DFT results

At the DFT-PBEsol level, Ga substituting for Cd in CdMgS2 in P3m1 (1 in 9) shows a theoretical max. energy gap near E_F of 1.628 eV and a theoretical electronic gap between occupied and empty levels of 0.000 eV.
According to DFT-PBEsol, a neutral Zr monovacancy (V(Zr)) in a sheet of HfZrS₃Te (periodic cell with 36 atoms) (remark: doubtful) has a theoretical max. energy gap near E_F of 0.467 eV.